Simulation summary

[r2SCAN shifted to the HSE06 gap] monoclinic Hf2 Li6 O7 (C2/c): onset of direct absorption at 1 per μm = 6.11 eV, calculated onset above band gap = 0.17 eV, onset of direct absorption at 10 per μm = 6.78 eV, direct absorption at 589 nm = 0.00 per μm, efficiency of an ideal solar cell 0.5 μm thick by direct absorption = 0.0 %
[r2SCAN shifted to the HSE06 gap] monoclinic Ac1 K3 O6 Pr2 (C2/m) (remark: 4f levels left out): onset of direct absorption at 1 per μm = 5.06 eV, calculated onset above band gap = 0.05 eV, onset of direct absorption at 10 per μm = 5.42 eV, direct absorption at 589 nm = 0.00 per μm, efficiency of an ideal solar cell 0.5 μm thick by direct absorption = 0.0 %
[r2SCAN shifted to the HSE06 gap] orthorhombic O10 Sr4 Zr3 (Pbca): onset of direct absorption at 1 per μm = 5.56 eV, calculated onset above band gap = 0.26 eV, onset of direct absorption at 10 per μm = 5.92 eV, direct absorption at 589 nm = 0.00 per μm, efficiency of an ideal solar cell 0.5 μm thick by direct absorption = 0.0 %
[r2SCAN shifted to the HSE06 gap] monoclinic Ge9 Li4 O20 (C2): onset of direct absorption at 1 per μm = 5.45 eV, calculated onset above band gap = 0.34 eV, onset of direct absorption at 10 per μm = 6.16 eV, direct absorption at 589 nm = 0.00 per μm, efficiency of an ideal solar cell 0.5 μm thick by direct absorption = 0.0 %